{"formula": "cotunnite-type tin(II) chloride", "case": "relaxed from P21/c", "xc": "LAK", "remark": "doubtful: it includes the strain energy of another functional's geometry", "ΔEf [eV atom⁻¹]": -1.25, "observed": "formation enthalpy -328 kJ/mol (298 K)"}
{"formula": "Ti3Co2Si3", "sg": "Cmcm", "xc": "DFT (r2SCAN)", "ΔEf [eV atom⁻¹]": -0.75}
{"formula": "C4H4AlI3N2", "sg": "P-1", "xc": "optPBE-vdW", "remark": "doubtful: it includes the strain energy of another functional's geometry", "ΔEf [eV atom⁻¹]": -0.34}
{"formula": "Mn2FeSn3", "sg": "Cmmm", "xc": "DFT (LDA)", "ΔEf [eV atom⁻¹]": -0.03}
{"formula": "ZrSnS2Se2", "sg": "Cm", "xc": "HSE06+D3(BJ)", "ΔEf [eV atom⁻¹]": -1.05}
{"formula": "GeH3BrClF", "sg": "Pnma", "xc": "rVV10", "ΔEf [eV atom⁻¹]": -0.46}
{"formula": "Ni4SnSi3", "sg": "Cmm2", "xc": "DFT (r2SCAN)", "ΔEf [eV atom⁻¹]": -0.18}
{"formula": "Pd2Pt2Al", "sg": "I4/mmm", "xc": "SCAN+rVV10", "ΔEf [eV atom⁻¹]": -0.51}
{"formula": "Sr2YBiO2Te3", "sg": "Cm", "xc": "SevenNet-l3i5 (machine-learned potential)", "ΔEf [eV atom⁻¹]": -1.79}
{"formula": "K2GeClBr5", "sg": "I4mm", "xc": "DFT-PBEsol", "ΔEf [eV atom⁻¹]": -1.25}
{"formula": "Ni5Al6", "sg": "Immm", "xc": "DFT-PBEsol", "ΔEf [eV atom⁻¹]": -0.64}
{"formula": "LaPd4Al", "sg": "Cmmm", "xc": "DFT-PBEsol", "ΔEf [eV atom⁻¹]": -0.85}
{"formula": "LaAuSeSO8", "sg": "P3m1", "xc": "SevenNet-l3i5 (machine-learned potential)", "ΔEf [eV atom⁻¹]": -1.34}
{"formula": "Ag5Au2SnSb", "sg": "Imm2", "xc": "DFT (r2SCAN)", "remark": "doubtful: it relaxed to a cell whose proportions differ from the given one's by over 8%", "ΔEf [eV atom⁻¹]": 0.06}
{"formula": "CdV2O4", "sg": "Cmcm", "xc": "hybrid DFT (HSE06)", "remark": "not the ground state; doubtful: it relaxed to a cell whose proportions differ from the given one's by over 8%", "ΔEf [eV atom⁻¹]": -2.23}
{"formula": "RbYCl2Br2", "sg": "R3m", "xc": "PET-OMat-S (machine-learned potential)", "ΔEf [eV atom⁻¹]": -2.13}